transition-state theory on ωB97M-V//r2SCAN+rVV10 run on amorphous SiO₂ film surface with an areal OH density of 4.1/nm², reaction O-H* + RuCpEt(CO)2 → O-Ru(C5H5)(CO)2* + C2H6 (RuCpEt(CO)2 = dicarbonyl(cyclopentadienyl)(ethyl)ruthenium) at a full inhibitor layer of (dimethylamino)trimethylsilane (bound by SiMe3(NMe2) + H* → SiC3H9* + C2H7N; 2.8 per nm²), 1.45 nm² supercell, gas pressure 10 Pa (remark: not checked against measurements; from a constrained structure, not a true saddle; one patch of a glass that a learned potential made; the slab has a lower form; with estimated vibrations) finished: common logarithm of the forward reaction rate coefficient (per second, from the adsorbed state) at 250 °C = -21.2
transition-state theory on optB88-vdW//r2SCAN+rVV10 run on bare Ru(0001) surface, reaction HfI4 → HfI3* + I* at a full inhibitor layer of 3-hexyne (bound by hexyne → C6H9* + ½ H2; 3.2 per nm²), less one molecule per cell,, 1.57 nm² supercell, gas pressure 10 Pa (remark: not checked against measurements; from a constrained structure, not a true saddle; the inhibitors move aside, over an unknown barrier; the rate leaves out the wait in a deeper state, so may be far too fast; the top may be a constrained point on the way into the layer; with estimated vibrations) finished: common logarithm of the forward reaction rate coefficient (per second, from the adsorbed state) at 250 °C = 8.5
transition-state theory on optB88-vdW//r2SCAN+rVV10 run on (0001) surface of β-Si₃N₄ with 6.0 OH and 6.0 NH groups per square nanometre, reaction RuCpEt(CO)2 → Ru(C5H5)Et(CO)* + CO (RuCpEt(CO)2 = dicarbonyl(cyclopentadienyl)(ethyl)ruthenium), 1.50 nm² supercell, gas pressure 10 Pa (remark: r2SCAN+rVV10 missed its lab check on sticking probabilities; the slab has a lower form; with estimated vibrations) finished: common logarithm of the forward reaction rate coefficient (per second, from the adsorbed state) at 250 °C = -6.8
transition-state theory on HSE06-D3(BJ)//r2SCAN+rVV10 run on amorphous Al2O3 with 7.2 OH per nm², reaction PhPO3H2 → C6H6O3P* + H* (by O-H scission; PhPO3H2 = phenylphosphonic acid), 1.11 nm² cell, gas at 10 Pa (remark: r2SCAN+rVV10 missed its lab check on sticking probabilities; a lower path may exist; includes a surface proton's move; one patch of a glass that a learned potential made; other bonds change too; the slab has a lower form; with estimated vibrations) finished: common logarithm of the forward reaction rate coefficient (per second, from the adsorbed state) at 250 °C = 5.3
transition-state theory on ωB97M-V//r2SCAN+rVV10 run on amorphous HfO₂ film surface with an areal OH density of 6.7/nm², reaction O-H* + MoO2Cl2 → O-MoOCl2(OH)*, 1.19 nm² supercell, gas pressure 10 Pa (remark: r2SCAN+rVV10 missed its lab check on sticking probabilities; a higher saddle may lie on the way; one patch of a glass that a learned potential made; with estimated vibrations) finished: common logarithm of the forward reaction rate coefficient (per second, from the adsorbed state) at 250 °C = 8.7